Computed values

PBEsol+DMFT run on InRh3 [P6_3/mmc] finished: largest local d moment surviving at long times in the paramagnet = 0.083 Bohr magnetons, instantaneous d-shell moment (maximum over sites) = 1.249 Bohr magnetons, quasiparticle mass enhancement factor m*/m_b = 1.198
PET-OMat-S (machine-learned potential) run on NaScTe2 [P-3m1] finished: Hill shear modulus = 18.52 GPa, VRH-averaged elastic modulus E = 46.64 GPa, elastic stiffness coefficient c11 = 62.22 GPa, elastic stiffness coefficient c12 = 20.23 GPa, elastic stiffness coefficient c13 = 17.75 GPa, elastic stiffness coefficient c33 = 55.19 GPa